Simulation summary

HSE06 run on tetragonal OSb2Sr4 (space group I4mm), [001] axis strained uniaxially by +2% finished: theoretical energy gap = 1.57 eV
r2SCAN run on BaAgCu (space group P-6m2) finished: ρ(300 K) = 14.4 μΩ·cm
optB88-vdW run on monoclinic ordered CaOBr0.5Cl0.5 (space group C2/m) (remark: doubtful: it includes the strain energy of another functional's geometry) finished: mixing energy relative to CaOCl and CaOBr in the C2/m structure = -0.864 meV atom⁻¹
PET-MAD-S 1.6 (machine-learned potential) run on tetragonal ordered WNbGe0.5Si3.5 (space group P4mm) finished: stiffness matrix element C44 = 186.7 GPa, polycrystalline Poisson's ratio ν (Hill average) = 0.151, longitudinal wave velocity of the polycrystalline aggregate = 6.933 km/s, isotropic aggregate V_S = 4.445 km/s, Debye temperature derived from elastic moduli = 601.9 K
rVV10 run on 2H-WTe2 (space group P63/mmc), +0.8% uniaxial strain along [0001] (remark: without LO-TO splitting) finished: maximum zone-center phonon frequency (no LO-TO splitting) = 230 cm⁻¹
OFR2 run on MgNiO2 (space group I41/amd), +2% biaxial strain in the (001) plane, other dimensions held (remark: not the ground state) finished: magnetic moment per atom = 0.50 μB/atom
PET-OMAD-S+D3(BJ) (machine-learned potential) run on orthorhombic chlorine azide (space group Cmc21), at a pressure of 8 GPa finished: atomic volume = 11.9 A^3/atom
PBEsol run on trigonal BaLaSn2Zn2 (space group P-3m1) finished: ρ(300 K) = 96.7 μΩ·cm
PBEsol run on tetragonal ordered HgS0.8Te0.2 (space group I-4) (remark: without LO-TO splitting) finished: maximum zone-center phonon frequency (no LO-TO splitting) = 272 cm⁻¹
SevenNet-l3i5 (machine-learned potential) run on hexagonal GaLaPt (space group P63/mmc) finished: E_form = -1.02 eV/atom
r2SCAN run on tetragonal La2MgNZn (space group P4/mmm) finished: lowest Γ-point phonon frequency excluding acoustic modes (imaginary reported as negative) = -68.19 cm⁻¹
HSE12s run on SrMgCu2Cd2 (space group P-3m1) (remark: without LO-TO splitting) finished: maximum zone-center phonon frequency (no LO-TO splitting) = 199 cm⁻¹
r2SCAN+rVV10 run on trigonal GeSb2Sc2Te7 (space group P-3m1) finished: E_form = -0.62 eV/atom
LDA run on cubic AuCl3CsK3 (space group Pm-3m), -1.5% equibiaxial strain in (111) finished: E_strain = 1.027 meV atom⁻¹, mean biaxial stress (tension positive) = -0.303 GPa
SCAN+rVV10 run on Sc2SbTe (space group R3m) finished: E_form = -1.12 eV/atom
HLE17 run on orthorhombic HfO8SiTi2 (space group Cmm2) finished: reciprocal of the direction-averaged inverse hole effective mass = 2.549 m_e
HSE06 run on LaAlSi (space group P-6m2), on the lattice of LaAlGe (remark: doubtful) finished: mean carrier speed at the Fermi energy = 4.333 10⁵ m/s
TASK run on chalcopyrite lithium indium disulfide finished: electron band mass = 0.47 m_e
LDA run on γ′-Co3Ti, +2.4% equibiaxial strain in (110) finished: theoretical energy gap = 0.00 eV
r2SCAN run on tetragonal AlAsRu (space group P4/nmm), with the lattice vectors of MgRuAs finished: theoretical energy gap = 0.00 eV
HSE06 run on cubic Co3Mn4Pt (space group Im-3m) finished: theoretical energy gap = 0.00 eV
PBEsol run on monoclinic PbSSeSn (space group C2/m) finished: atomic volume = 25.9 A^3/atom
HSE06 run on CdV2O6 (space group Amm2), on the lattice of ZnV2O6 finished: theoretical energy gap = 3.42 eV
MACE-MPA-0 (machine-learned potential) run on tetragonal ordered Na0.5Li1.5Se (space group P-4m2) finished: incompressibility = 31 GPa